Compound  Space group  Method  Average volume per atom [Å³ per atom]
Ga6SbAs5  P3m1  DFT-PBEsol  23.7
TiInP2  P4/mmm  DFT (LDA)  17.6
Ca2CoVO6  Cm  PBE+U  12.2
MoWO6  P4mm  DFT (LDA)  13.6